Calculated properties

* clean (111)-oriented copper surface, one impact of a neutral 5 eV F atom, incident along the normal, aimed at a point 0.1 Å from the highest Cu atom, on a line that passes 0.10 Å from Cu at the top and 1.36 Å from Cu 2.1 Å below the top, slab at 0 K: r²SCAN molecular dynamics (remark: one trajectory, not a mean) depth of the lowest point of the F trajectory below the topmost target atom (negative above it) -1.26 angstrom, minimum over time of the distance from the projectile to the nearest Cu atom 1.29 angstrom